First-principles data

[r2SCAN with HSE06's shift] Hf0.39La0.31Zr0.3O0.961N0.589 glass (remark: a learned potential made the glass): calculated E_g (Tauc) = 3.305 eV, refractive index at a wavelength of 633 nm = 2.383
[DFT-r2SCAN] amorphous Co71B24Mo5 (remark: a learned potential made the glass): harmonic heat capacity at 100 K = 0.214 J g⁻¹ K⁻¹, harmonic heat capacity at 150 K = 0.307 J g⁻¹ K⁻¹, harmonic heat capacity at 200 K = 0.366 J g⁻¹ K⁻¹, harmonic heat capacity at 250 K = 0.403 J g⁻¹ K⁻¹, harmonic heat capacity at 300 K = 0.429 J g⁻¹ K⁻¹, harmonic heat capacity at 400 K = 0.459 J g⁻¹ K⁻¹
[r2SCAN+rVV10] amorphous Ge22In14S58Se6 (remark: a learned potential made the glass; this method failed its lab check; its conductivities tend to be low): AF thermal conductivity at 300 K = 0.213 W m⁻¹ K⁻¹, coefficient of thermal diffusivity at 300 K = 0.149 mm²/s
[r2SCAN+rVV10] 49.4TiO2·12.4La2O3·22.5SiO2·15.7HfO2 glass (remark: a learned potential made the glass): κ_min (Cahill-Pohl, 300 K) = 0.96 W m⁻¹ K⁻¹, high-temperature limit of the Cahill-Pohl minimum thermal conductivity = 1.1 W m⁻¹ K⁻¹, longitudinal sound velocity = 5.28 km/s, shear wave velocity = 2.74 km/s
[r2SCAN+rVV10] 69.8ZrO2·26HfO2·4.2Ta2O5 glass (remark: a learned potential made the glass; this method failed its lab check; its conductivities tend to be low): vibrational thermal conductivity at 600 K in the Allen–Feldman model = 1.11 W m⁻¹ K⁻¹
[DFT-HSE06] amorphous Ge32Si14As11Se43 (remark: a learned potential made the glass): calculated band gap (tail states excluded) = 1.782 eV
[r2SCAN+rVV10] 50.4Y2O3·37.4ZrO2·12.2La2O3 glass (remark: a learned potential made the glass): mass per unit volume = 5.307 g/cm^3, E = 116.659 GPa, mean cation coordination number = 6.252, mean bond length = 2.278 Å, formation energy relative to the pure elements = -3.772 eV per atom
[r2SCAN+rVV10] amorphous C48B26N26 at 3.254 g/cm³ (remark: a learned potential made the glass; the glass is under strong stress): harmonic heat capacity at 100 K = 0.0676 J g⁻¹ K⁻¹, harmonic heat capacity at 150 K = 0.189 J g⁻¹ K⁻¹, harmonic heat capacity at 200 K = 0.350 J g⁻¹ K⁻¹, harmonic heat capacity at 250 K = 0.526 J g⁻¹ K⁻¹, harmonic heat capacity at 300 K = 0.700 J g⁻¹ K⁻¹, harmonic heat capacity at 400 K = 1.01 J g⁻¹ K⁻¹